Computed values

Ta3V2W (space group Cmmm)
functional: DFT-HSE06
remark: without LO-TO splitting
highest-frequency Γ mode without LO–TO splitting: 252 cm^-1

triclinic HFeO2 (space group P1, No. 1)
functional: AK13
net spin moment: 0.00 Bohr magnetons per atom

Ca2SnF8 (space group C2/m), on the lattice of Sr2SnF8
functional: DFT-PBEsol
remark: without LO-TO splitting
highest-frequency Γ mode without LO–TO splitting: 545 cm^-1

LuSnSbTe4 (space group R3m)
functional: r2SCAN+rVV10
mass density: 6.799 g/cm³
average nearest-neighbour interatomic distance: 3.015 angstrom
cell parameter a: 4.320 angstrom
unit-cell edge length c: 41.97 angstrom
average Lu-site bond length (6 nearest neighbors): 3.033 angstrom